Calculated properties

According to r2SCAN+SOC, ZnRh₃ (space group P6₃/mmc, no. 194) (with the lattice vectors of Cu₃Zn) has an electronic DOS in a window of about ±0.2 eV centered on the Fermi energy of 0.947 states/eV per atom.

According to r²SCAN, Rh₂SrGe₂ (space group I4/mmm, no. 139) has an electronic DOS in a window of about ±0.2 eV centered on the Fermi energy of 0.279 states/eV per atom, a directionally averaged bare plasma frequency of 4.077 eV, an in-plane Drude plasma frequency of 3.548 eV, an unscreened plasma frequency along c of 4.970 eV, a bulk resistivity × MFP, directional mean of 20.95 10⁻¹⁶ Ω m² and an ab-plane ρ × λ of 24.05 10⁻¹⁶ Ω m².